Simulation summary

1. β-Si3N4(10-10) termination carrying 4.5 NH2 + 4.5 NH per nm², surface N atom (bonded to 2 H and Si, and to Hf of the adsorbate; donating an H bond to Cl, donating an H bond to N; level with the adsorbate-free surface's top heavy atom; one of 2 alike) beside intact adsorbed HfCl4, at a coverage of 0.76/nm²: HSE06 ΔSCF on r²SCAN+rVV10 geometries (remark: its lab check passed, but had no case like this) N 1s BE (vs. E_vac of the adsorbate-free surface, one-point calibration to experiment) 402.78 eV, ΔEB(N 1s) relative to the substrate line 1.37 eV
2. TMS-functionalized α-cristobalite SiO2(101) with 2.4 O-TMS and 2.4 OH per nm², N atom (in N2O; bonded to N, and to C of the surface; accepting an H bond from O) of reacted N2O (turned into CH3N2O (with CH3 from the slab, on Si)), at a coverage of 0.61/nm²: PBEsol ΔSCF on r²SCAN+rVV10 geometries (remark: its lab check passed, but had no case like this; one of several forms of this termination; other products may be lower; less sure, as electrons probably drifted into a level that the hole pulls down) N 1s BE (vs. E_vac of the adsorbate-free surface, one-point calibration to experiment) 405.15 eV